Cu4Si (Imma); r2SCAN meta-GGA; reflectance at a wavelength of 450 nm: 48 %; reflectance at a wavelength of 550 nm: 58 %; reflectance at a wavelength of 633 nm: 61 %; reflectance at a wavelength of 650 nm: 62 %
VW3Cr2B4 (Amm2); r2SCAN meta-GGA; bulk elastic modulus: 333 GPa